First-principles data

1. Au7Cu2 (space group #189): vdW-DF-cx electronic density of states near the Fermi level (within about 0.2 eV) 0.269 states/eV per atom
2. Ti4CrGa3 (space group I4/mmm): SOGGA (remark: doubtful: it includes the strain energy of another functional's geometry) formation energy -0.40 eV per atom
3. Hf9TaNb2O3 (space group P-3m1): SevenNet-l3i5 (machine-learned potential) (remark: doubtful: the cell and its end members may not have kept one structure) alloy formation enthalpy from the Pm-3m parent compounds Hf3NbO and Hf3TaO -0.111 meV atom⁻¹
4. ZrTi3Ni4Ge4 (space group P-43m): r²SCAN transverse wave speed cT in a polycrystalline solid 3.655 km/s, Debye characteristic temperature from elastic data 486.8 K
5. beta-Y2Si2O7, Sc_Y defect, substituted fraction x = 1/6: r²SCAN unit-cell edge length a 6.826 Å, cell parameter along the b axis 8.888 Å, length of lattice vector c 4.716 Å, average nearest-neighbor distance at the 6-coordinate dopant site 2.128 Å, relative change in mean atomic volume -2.341 %
6. RhB (space group P63/mmc), (10-10) surface, 5.8 Å film: r2SCAN+rVV10 WF 4.48 eV
7. HfTi3S8 (space group #166): HSE06 computed energy band gap 0.38 eV
8. Ge2STe (space group #11), (100) surface, 11.5 Å slab: TASK electron affinity (EA) 3.08 eV
9. Sc2Ni6B (space group #225), C_B defect, substituted fraction x = 1/4: r2SCAN+SOC (remark: doubtful: the average over energy may be far from the value at the Fermi level itself, and can even change the other way) electronic density of states near the Fermi level (within about 0.4 eV) 0.464 states/eV per atom
10. BaSr2CrF8 (space group P-1): PBEsol formation energy -3.44 eV per atom
11. Sr2AgAuBi2 (space group #115): TM V/N 29.7 Å³/atom
12. La2Pt6Ga (space group #12): LDA (remark: doubtful: it includes the strain energy of another functional's geometry) formation energy -0.90 eV per atom